Computed values

Crystal  Space group  Case  Theory  Remark  Result
monoclinic CdHgZnTe3  #9  -  HSE03  doubtful: it includes the strain energy of another functional's geometry  energy relative to the Cm ordering with 71% unlike pairs -0.119 meV per atom
orthorhombic ordered Ga0.5Al0.5P0.5Sb0.5  #25  -  DFT (PBE)  doubtful: the gap is so narrow that the bands may be inverted  electron effective mass 0.15 m0
trigonal TaW3S6Te2  #156  +1.5% axial strain along [1-100] at fixed cross-section  r2SCAN meta-GGA  doubtful  DOS near E_F (about ±0.4 eV) 0.239 states/eV per atom
monoclinic PdNiGeSi  #6  -  DFT (PBEsol)  -  DOS near E_F (about ±0.4 eV) 0.281 states/eV per atom
rhombohedral Ru2CoPtSi8  #160  -  DFT (PBE)  -  volume per atom 14.8 A^3/atom
ordered Hf0.5Zr0.5S2  -  two-dimensional (2D) nanosheet  PBE0@PBE  -  calculated band gap 2.91 eV
monoclinic ordered YSc0.5In0.5N2  #12  -  DFT (PBE)  -  min. optical phonon freq. at Γ (imag. as negative) 105.0 1/cm; mean electronic dielectric constant ε_∞ 9.413; orientationally averaged refractive index in the long-wavelength limit 3.068
rhombohedral Li2SnWO6  #146  -  DFT (PBEsol)  -  electron effective mass 0.80 m0